| Formula | Symmetry | Functional | Result | measured |
|---|---|---|---|---|
| Na2MgMnO4 | P2/m | r2SCAN+U | net magnetic moment μ 0.00 Bohr magnetons per atom | - |
| LiNbO3-type TaLiO3 | - | evGW0 from r2SCAN | smallest direct gap from eigenvalue self-consistent GW0 6.21 eV | smallest direct gap = 4.9 eV (298 K) |